Ir2BiSbSe2 (space group #4); PET-MAD-S 1.6 (machine-learned potential); transverse wave speed c<sub>T</sub> in a polycrystalline solid: 2.532 km/s; elastic Debye temperature θ<sub>D</sub>: 303.8 K
Ag5SnSe6 (space group C2/m); PET-OMat-S (machine-learned potential); atomic volume: 22.3 Å3/atom
trigonal PdTe<sub>4</sub>Zr (space group P-3m1), point defect Hf<sub>Zr</sub>, 1 in 4; PBEsol+SOC; density of electronic states g(E) within roughly 0.4 eV on either side of the Fermi level: 0.483 states/eV per atom
hexagonal tungsten ditelluride (space group P-6m2), two-dimensional crystal, 1 layer; LDA+SOC; valence band maximum below the vacuum level: 4.72 eV